Computed values

r²SCAN+rVV10 predicts that the reaction O-H* + (O)2Ta(NMe2)3* → (O)3Ta(NMe2)2* + HNMe2 (later ligand exchange; following O-H* + Ta(NMe2)5 → O-Ta(NMe2)4* + HNMe2 and then O-H* + O-Ta(NMe2)4* → (O)2Ta(NMe2)3* + HNMe2; the grafted Ta is bonded to two O and one OH of the surface) on hydroxylated α-Al2O3(0001) surface with 15.3 nm⁻² of bridging OH (1.37 nm² supercell) (remark: so low a frequency is only rough) has a lower bound on the magnitude of the unstable-mode frequency at the transition state of 164 cm⁻¹.

r²SCAN+rVV10 predicts that the reaction O-H* + O-As(NMe2)2* → (O)2As(NMe2)* + HNMe2 (later ligand exchange; following O-H* + As(NMe2)3 → O-As(NMe2)2* + HNMe2; the grafted As is bonded to one O of the surface) on a-SiO2 surface with an areal OH density of 4.1 × 10¹⁴ cm⁻² (1.45 nm² supercell) (remark: one patch of a glass that a learned potential made; the saddle covers only part of the step; so low a frequency is only rough) has a lower bound on the magnitude of the unstable-mode frequency at the transition state of 73 cm⁻¹.